First-principles data

NbMoCN (space group P-6m2), 4 + 4 superlattice / r2SCAN meta-GGA / atomic volume 10.8 A^3/atom